Calculated properties

[vdW-DF-cx] orthorhombic Al3PtRhRu in Amm2, #38, under biaxial strain of +3% in the (001) plane, other dimensions fixed: density of electronic states g(E) within roughly 0.2 eV on either side of the Fermi level = 0.247 states/eV per atom
[r2SCAN] orthorhombic NbHfCo4Si4 in Cmmm, #65, ε_[100] = +1.6%, uniaxial: unit-cell edge length a = 5.244 angstrom, lattice parameter b = 9.569 angstrom, c-axis lattice parameter = 5.153 angstrom, D_calc = 7.955 g/cm3, mean NN distance = 2.335 angstrom, minimum first-shell coordination distance d_min of Si = 2.211 angstrom